First-principles data

The band of the symmetric Hf-O stretch of OH bonded to two Hf (2 modes per cell) at the reacting site before the step O-H* + O-Hf(OH)3* → (O)2Hf(OH)2* + H2O (earlier: HfCl4 binds at O-H and loses Cl as HCl, then H2O replaces the grafted group's Cl with OH, releasing HCl (three times)) on hydroxylated (-111)-oriented monoclinic HfO<sub>2</sub> surface with 2.3 × 10¹⁴ terminal and 2.3 × 10¹⁴ bridging OH per cm² (cell area 1.3 nm²) was studied in rev-vdW-DF2 (remark: such values missed their lab check in r2SCAN+rVV10; less sure, as it couples to atoms that were held), where its intensity-weighted mean harmonic frequency equals 480 cm-1.
Within LAK on r2SCAN geometries, a Ga atom (bonded to 5 O; 3.99 Å from the defect) at interstitial H (charge +1; as a hydroxyl; nearest metals In at 2.6 Å, In at 2.6 Å, In at 2.8 Å, Ga at 2.8 Å and Ga at 3.0 Å) in a-InGaO (In:Ga = 2:1) (remark: such values missed their lab check; a learned potential made the glass; the sign means little, as η is near 1) is found to have a ⁷¹Ga quadrupole coupling constant (C_Q) of 11.8 MHz.